{"compound": "Zr5Se4(110) surface", "space_group": "I4/m, #87", "method": "DFT (r2SCAN)", "work function [eV]": 3.42}
{"compound": "brownmillerite Sr2ScGaO5", "method": "hybrid DFT (HSE06)", "computed band gap [eV]": 4.51}
{"compound": "Li2ZnGeTe4(114) surface", "space_group": "I-4, #82", "method": "r2SCAN+rVV10", "surface energy [J/m2]": 0.49}
{"compound": "HfRhCu2", "space_group": "P4/mmm, #123", "method": "DFT (r2SCAN)", "shear modulus [GPa]": 44, "Young's modulus [GPa]": 121}
{"compound": "GdHfN2", "space_group": "R-3m, #166", "method": "DFT (r2SCAN)", "bulk modulus [GPa]": 217}
{"compound": "Ti12SnSb3", "space_group": "Pmmm", "system": "(111) surface", "method": "DFT (r2SCAN)", "surface energy [J/m2]": 1.68}
{"compound": "Cs2BaP2O6", "space_group": "R-3m, #166", "method": "hybrid DFT (HSE06)", "computed least direct gap [eV]": 6.52}
{"compound": "CaPd2As", "space_group": "Pnma, #62", "method": "DFT (PBEsol)", "net moment [μB/atom]": 0.00}
{"compound": "RbGe3As3", "space_group": "Pnma", "method": "DFT (r2SCAN)", "computed least direct gap [eV]": 1.26}
{"compound": "Co3Pd5", "space_group": "P4/mmm, #123", "method": "DFT (r2SCAN)", "computed band gap [eV]": 0.00}
{"compound": "spinel CuTi2S4", "space_group": "Fd-3m, #227", "method": "DFT (PBEsol)", "net moment [μB/atom]": 0.00}
{"compound": "Mo2F", "space_group": "Pbcn, #60", "method": "DFT (r2SCAN)", "net moment [μB/atom]": 0.00}
{"compound": "Ni7Pt", "space_group": "Fm-3m", "method": "DFT (r2SCAN)", "net moment [μB/atom]": 0.70}
{"compound": "Nb2C(102) surface", "space_group": "Pnma, #62", "method": "DFT (r2SCAN)", "surface energy [J/m2]": 3.14}
{"compound": "WPd7(112) surface", "space_group": "I4/mmm, #139", "method": "DFT (PBEsol)", "surface energy [J/m2]": 2.07}
{"compound": "HfZnGe2", "space_group": "P4/nmm", "system": "(112) surface", "method": "RPBE", "adsorption energy of N by RPBE [eV]": -0.04}
{"compound": "Rb2BaTa2O7(001) surface", "space_group": "I4/mmm, #139", "method": "DFT-LDA", "ionization energy [eV]": 4.15}
{"compound": "Heusler Ru2TiSn", "space_group": "Fm-3m, #225", "method": "DFT (r2SCAN)", "computed least direct gap [eV]": 0.23}
{"compound": "NdTeSe2(010) surface", "space_group": "Cmcm, #63", "method": "r2SCAN+rVV10", "surface energy [J/m2]": 0.18}
{"compound": "KCaAsTe3", "space_group": "P21/c, #14", "method": "r2SCAN+rVV10", "energy of formation [eV/atom]": -0.93}
{"compound": "Na2SrI4", "space_group": "Cmmm", "method": "hybrid DFT (HSE06)", "computed band gap [eV]": 4.73}
{"compound": "CdZn2O3", "space_group": "Cc, #9", "system": "V_O^{×}, μ_O at the O-rich limit", "method": "DFT (r2SCAN)", "defect formation energy [eV]": 3.10}
{"compound": "MgZnS2", "space_group": "Pna21", "system": "(010) surface", "method": "the study of adsorption in HSE06+D4 (starting from r2SCAN+rVV10's structures)", "adsorption energy of O by HSE06+D4 [eV]": 1.81, "adsorption energy of S by HSE06+D4 [eV]": 0.60, "adsorption energy of O less that of S by HSE06+D4 [eV]": 1.211}
{"compound": "Zr2VAl3(12-32) surface", "space_group": "R-3m, #166", "method": "DFT (PBEsol)", "surface energy [J/m2]": 2.07}